## trigonal ordered Ga0.5Sc0.5N in P3m1, trigonal
RPBE results
calculated band gap: 2.53 eV

## In4ScAlAs5N in P3m1
PBEsol results
formation energy: -0.24 eV per atom

## monoclinic TiSiO4 in P2, monoclinic, +1.5% uniaxial strain parallel to [001]
r2SCAN+D3(BJ) results
volume: 14.9 Å³ per atom

## trigonal Al2YLaO6 in P-3m1, trigonal
SevenNet-0 (machine-learned potential) results
shear modulus (Hill average): 50.58 GPa
Young's modulus (Hill average): 137.1 GPa
elastic constant C11: 180.6 GPa
elastic constant C12: 130.5 GPa
elastic constant C13: 141.5 GPa
elastic constant C33: 256.7 GPa

## hexagonal SnTaS2 in P63/mmc, hexagonal, biaxial ε∥ = +2%, (0001) plane
r²SCAN results
density of states within about 0.2 eV of the Fermi level: 0.295 states/eV per atom
energy relative to the unstrained cell: 10.09 meV/atom
mean in-plane stress, positive in tension: 3.752 GPa

## HfNI, two-dimensional structure, both in-plane lattice constants changed by +1%
PET-OMat-S+D3(BJ) (machine-learned potential) results
energy relative to the unstrained cell: 2.774 meV/atom
mean in-plane stress, positive in tension: 2.216 N/m

## monoclinic Si in C2/m, monoclinic, biaxial ε∥ = +1.6%, (001) plane
GFN1-xTB (tight binding) results
energy relative to the unstrained cell: 4.379 meV/atom
mean in-plane stress, positive in tension: 1.874 GPa

## cubic ScBa2SbO6 in Fm-3m, cubic
PBE results
shear modulus (Hill average): 88.85 GPa
Young's modulus (Hill average): 218.9 GPa